AlCl3 adsorbed on amorphous Si3N4 with 4.3 NH2 and 4.3 NH per nm² (1.16 nm² cell) was studied in transition-state theory on optB88-vdW//r2SCAN+rVV10 (remark: not checked against measurements; one patch of a glass that a learned potential made; the slab has a lower form), where its Arrhenius activation energy of molecular desorption (250 °C) equals 2.38 eV, its log10 of the rate constant of molecular desorption in s⁻¹ (150 °C) equals -11.3, its log10 of the rate constant of molecular desorption in s⁻¹ (250 °C) equals -5.9, its log10 of the rate constant of molecular desorption in s⁻¹ (350 °C) equals -2.2 and its log10 of the rate constant of molecular desorption in s⁻¹ (450 °C) equals 0.4.

HfCl4 adsorbed on a full inhibitor layer of 3-hexyne (bound by hexyne → C6H9* + ½ H2; 3.4 per nm²), less one molecule per cell, on W (110), bare (1.48 nm² supercell) was studied in transition-state theory on rev-vdW-DF2//r2SCAN+rVV10 (remark: not checked against measurements; with estimated vibrations), where its Arrhenius activation energy of molecular desorption (250 °C) equals 0.41 eV, its log10 of the rate constant of molecular desorption in s⁻¹ (150 °C) equals 11.5 and its log10 of the rate constant of molecular desorption in s⁻¹ (250 °C) equals 12.5.

Within transition-state theory on r2SCAN+rVV10, MoO2Cl2 adsorbed on a full inhibitor layer of acetic acid (bound by AcOH + OH* → C2H3O2* + H2O; 4.5 per nm²), less one molecule per cell, on m-ZrO2(-111) hydroxylated with 4.5 bridging OH nm⁻² (1.33 nm² supercell) (remark: not checked against measurements; with estimated vibrations) is found to have a Arrhenius activation energy of molecular desorption (400 °C) of 2.10 eV, a log10 of the prefactor of molecular desorption in s⁻¹ (400 °C) of 18.6, a log10 of the rate constant of molecular desorption in s⁻¹ (250 °C) of -1.7, a log10 of the rate constant of molecular desorption in s⁻¹ (400 °C) of 2.8 and a log10 of the rate constant of molecular desorption in s⁻¹ (550 °C) of 5.7.

HfCl4 adsorbed on a full inhibitor layer of butylphosphonic acid (bound by BuPO3H2 → PC4H10O3* + H*; 3.8 per nm²) on clean (001) surface of C54-type TiSi2 (1.57 nm² supercell) was studied in transition-state theory on rev-vdW-DF2//r2SCAN+rVV10 (remark: not checked against measurements; the slab has a lower form; with estimated vibrations), where its Arrhenius activation energy of molecular desorption (250 °C) equals 0.97 eV, its log10 of the rate constant of molecular desorption in s⁻¹ (150 °C) equals 6.0, its log10 of the rate constant of molecular desorption in s⁻¹ (250 °C) equals 8.3 and its log10 of the rate constant of molecular desorption in s⁻¹ (350 °C) equals 9.8.

Tetrakis(dimethylamido)hafnium adsorbed on a full inhibitor layer of HCOOH (bound by HCOOH + OH* → CHO2* + H2O; 4.1 per nm²), less one molecule per cell, on a-SiO2 (4.1 OH/nm²) (1.45 nm² supercell) was studied in transition-state theory on ωB97M-V//r2SCAN+rVV10 (remark: not checked against measurements; one patch of a glass that a learned potential made; the slab has a lower form; with estimated vibrations), where its Arrhenius activation energy of molecular desorption (250 °C) equals 1.07 eV, its log10 of the rate constant of molecular desorption in s⁻¹ (150 °C) equals 9.6 and its log10 of the rate constant of molecular desorption in s⁻¹ (250 °C) equals 12.0.

RuO4 adsorbed on a full inhibitor layer of butylamine (bound by BuNH2 → C4H10N* + ½ H2; 2.5 per nm²), less one molecule per cell, on Ru (0001), bare (1.57 nm² supercell) was studied in transition-state theory on rev-vdW-DF2//r2SCAN+rVV10 (remark: not checked against measurements; a better pose may have been missed; the adsorbed precursor has a lower state, perhaps behind a barrier; with estimated vibrations), where its Arrhenius activation energy of molecular desorption (250 °C) equals 4.30 eV, its log10 of the rate constant of molecular desorption in s⁻¹ (150 °C) equals -33.5, its log10 of the rate constant of molecular desorption in s⁻¹ (250 °C) equals -23.7 and its log10 of the rate constant of molecular desorption in s⁻¹ (350 °C) equals -17.0.

Within transition-state theory on r2SCAN+rVV10, MoCl5 adsorbed on a full inhibitor layer of pyrrole (bound by pyrrole → C4H4N* + ½ H2; 3.9 per nm²), less one molecule per cell, on bare TiN(100) slab (1.78 nm² supercell) (remark: not checked against measurements; with estimated vibrations) is found to have a Arrhenius activation energy of molecular desorption (400 °C) of 2.87 eV, a log10 of the prefactor of molecular desorption in s⁻¹ (400 °C) of 19.3, a log10 of the rate constant of molecular desorption in s⁻¹ (250 °C) of -8.4, a log10 of the rate constant of molecular desorption in s⁻¹ (400 °C) of -2.2 and a log10 of the rate constant of molecular desorption in s⁻¹ (550 °C) of 1.7.

1,2,4-triazole adsorbed on Cu (111), bare (0.88 nm² supercell) was studied in transition-state theory on r2SCAN+rVV10, where its Arrhenius activation energy of molecular desorption (250 °C) equals 0.85 eV, its log10 of the prefactor of molecular desorption in s⁻¹ (250 °C) equals 16.5, its log10 of the rate constant of molecular desorption in s⁻¹ (150 °C) equals 6.3, its log10 of the rate constant of molecular desorption in s⁻¹ (250 °C) equals 8.3, its log10 of the rate constant of molecular desorption in s⁻¹ (350 °C) equals 9.6 and its log10 of the rate constant of molecular desorption in s⁻¹ (450 °C) equals 10.5.

Within transition-state theory on optB88-vdW//r2SCAN+rVV10, MoO2Cl2 adsorbed on a full inhibitor layer of bis(dimethylamino)dimethylsilane (bound by SiMe2(NMe2)2 → SiC6H17N2* + ½ H2; 1.2 per nm²) on Pt (111), bare (1.67 nm² supercell) (remark: not checked against measurements; with estimated vibrations) is found to have a Arrhenius activation energy of molecular desorption (400 °C) of 1.31 eV, a log10 of the rate constant of molecular desorption in s⁻¹ (250 °C) of 4.7, a log10 of the rate constant of molecular desorption in s⁻¹ (400 °C) of 7.6 and a log10 of the rate constant of molecular desorption in s⁻¹ (550 °C) of 9.4.

Within transition-state theory on optB88-vdW//r2SCAN+rVV10, MoO2Cl2 adsorbed on bare NiAl(110) slab (0.92 nm² supercell) (remark: not checked against measurements; a structure isn't fully relaxed) is found to have a Arrhenius activation energy of molecular desorption (250 °C) of 2.42 eV, a log10 of the rate constant of molecular desorption in s⁻¹ (150 °C) of -10.4, a log10 of the rate constant of molecular desorption in s⁻¹ (250 °C) of -4.8, a log10 of the rate constant of molecular desorption in s⁻¹ (350 °C) of -1.1 and a log10 of the rate constant of molecular desorption in s⁻¹ (450 °C) of 1.6.

Within transition-state theory on optB88-vdW//r2SCAN+rVV10, MoO2Cl2 adsorbed on a full inhibitor layer of benzenethiol (bound by PhSH → C6H5* + S* + ½ H2; 2.0 per nm²) on Mo (110), bare (1.54 nm² supercell) (remark: not checked against measurements; with estimated vibrations) is found to have a Arrhenius activation energy of molecular desorption (400 °C) of 1.84 eV, a log10 of the rate constant of molecular desorption in s⁻¹ (250 °C) of 0.4, a log10 of the rate constant of molecular desorption in s⁻¹ (400 °C) of 4.4 and a log10 of the rate constant of molecular desorption in s⁻¹ (550 °C) of 6.9.

Within transition-state theory on optB88-vdW//r2SCAN+rVV10, bis(cyclopentadienyl)dimethylhafnium adsorbed on a full inhibitor layer of butanethiol (bound by BuSH + OH* → C4H9S* + H2O; 3.3 per nm²), less one molecule per cell, on a-HfO2 (6.7 OH/nm²) (1.19 nm² supercell) (remark: not checked against measurements; one patch of a glass that a learned potential made; with estimated vibrations) is found to have a Arrhenius activation energy of molecular desorption (250 °C) of 0.93 eV, a log10 of the rate constant of molecular desorption in s⁻¹ (150 °C) of 6.7, a log10 of the rate constant of molecular desorption in s⁻¹ (250 °C) of 8.9 and a log10 of the rate constant of molecular desorption in s⁻¹ (350 °C) of 10.3.

Within transition-state theory on HSE06-D3(BJ)//r2SCAN+rVV10, bis(ethylcyclopentadienyl)ruthenium adsorbed on a full inhibitor layer of trimethoxy(propyl)silane (bound by Si(nPr)(OMe)3 + H* → SiC5H13O2* + CH4O; 1.6 per nm²) on a-Ta2O5 (4.7 OH/nm²) (1.27 nm² supercell) (remark: not checked against measurements; one patch of a glass that a learned potential made; the slab has a lower form; with estimated vibrations) is found to have a Arrhenius activation energy of molecular desorption (250 °C) of 0.92 eV, a log10 of the rate constant of molecular desorption in s⁻¹ (150 °C) of 7.2, a log10 of the rate constant of molecular desorption in s⁻¹ (250 °C) of 9.4 and a log10 of the rate constant of molecular desorption in s⁻¹ (350 °C) of 10.8.

Butanethiol adsorbed on amorphous MoO3 with 4.1 OH per nm² (a model of molybdenum's native oxide) (1.46 nm² cell) was studied in transition-state theory on HSE06-D3(BJ)//r2SCAN+rVV10 (remark: not checked against measurements; one patch of a glass that a learned potential made), where its Arrhenius activation energy of molecular desorption (250 °C) equals 0.72 eV, its log10 of the rate constant of molecular desorption in s⁻¹ (150 °C) equals 9.2, its log10 of the rate constant of molecular desorption in s⁻¹ (250 °C) equals 10.8, its log10 of the rate constant of molecular desorption in s⁻¹ (350 °C) equals 11.9 and its log10 of the rate constant of molecular desorption in s⁻¹ (450 °C) equals 12.7.

Dimethylbis(methylcyclopentadienyl)hafnium adsorbed on AlN(0001), with NH2 on three in four of the top Al atoms and NH3 on the rest (1.00 nm² cell) was studied in transition-state theory on optB88-vdW//r2SCAN+rVV10 (remark: not checked against measurements; the polar slab has an unscreened field), where its Arrhenius activation energy of molecular desorption (250 °C) equals 0.83 eV, its log10 of the rate constant of molecular desorption in s⁻¹ (150 °C) equals 7.5, its log10 of the rate constant of molecular desorption in s⁻¹ (250 °C) equals 9.4, its log10 of the rate constant of molecular desorption in s⁻¹ (350 °C) equals 10.7 and its log10 of the rate constant of molecular desorption in s⁻¹ (450 °C) equals 11.6.

Within transition-state theory on r2SCAN+rVV10, butanethiol adsorbed on θ-TaN(0001), with a full layer of NH in the places of the next N (0.89 nm² supercell) (remark: not checked against measurements; a structure isn't fully relaxed) is found to have a Arrhenius activation energy of molecular desorption (250 °C) of 0.52 eV, a log10 of the prefactor of molecular desorption in s⁻¹ (250 °C) of 17.2, a log10 of the rate constant of molecular desorption in s⁻¹ (150 °C) of 10.9, a log10 of the rate constant of molecular desorption in s⁻¹ (250 °C) of 12.1 and a log10 of the rate constant of molecular desorption in s⁻¹ (350 °C) of 12.9.

MoF6 adsorbed on bare Co(0001) (0.84 nm² cell) was studied in transition-state theory on r2SCAN+rVV10, where its Arrhenius activation energy of molecular desorption (250 °C) equals 1.74 eV, its log10 of the prefactor of molecular desorption in s⁻¹ (250 °C) equals 15.7, its log10 of the rate constant of molecular desorption in s⁻¹ (150 °C) equals -5.1, its log10 of the rate constant of molecular desorption in s⁻¹ (250 °C) equals -1.1, its log10 of the rate constant of molecular desorption in s⁻¹ (350 °C) equals 1.6 and its log10 of the rate constant of molecular desorption in s⁻¹ (450 °C) equals 3.5.

Tetrakis(dimethylamido)titanium adsorbed on a full inhibitor layer of aniline (bound by aniline + OH* → C6H6N* + H2O; 2.7 per nm²), less one molecule per cell, on a-TiO2 (4.1 OH/nm²) (1.46 nm² supercell) was studied in transition-state theory on HSE06-D3(BJ)//r2SCAN+rVV10 (remark: not checked against measurements; one patch of a glass that a learned potential made; with estimated vibrations), where its Arrhenius activation energy of molecular desorption (250 °C) equals 1.52 eV, its log10 of the rate constant of molecular desorption in s⁻¹ (150 °C) equals 3.2, its log10 of the rate constant of molecular desorption in s⁻¹ (250 °C) equals 6.7 and its log10 of the rate constant of molecular desorption in s⁻¹ (350 °C) equals 9.0.

Within transition-state theory on optB88-vdW//r2SCAN+rVV10, H2 adsorbed on a-Al2O3 with chemisorbed Ru(CO)3(tmm·H) (OH: 7.2 nm⁻², bound through O, formed from Ru(tmm)(CO)3 + O-H*) (1.11 nm² supercell) (remark: not checked against measurements; one patch of a glass that a learned potential made; the precursor's own reaction is doubtful; the slab has a lower form) is found to have a Arrhenius activation energy of molecular desorption (250 °C) of 0.07 eV, a log10 of the rate constant of molecular desorption in s⁻¹ (150 °C) of 12.3, a log10 of the rate constant of molecular desorption in s⁻¹ (250 °C) of 12.4, a log10 of the rate constant of molecular desorption in s⁻¹ (350 °C) of 12.5 and a log10 of the rate constant of molecular desorption in s⁻¹ (450 °C) of 12.6.